Calculated properties

1. (40$\bar{3}$) Te$_2$BrCl surface [C2/m]: r²SCAN+rVV10 surface energy σ 0.16 J m-2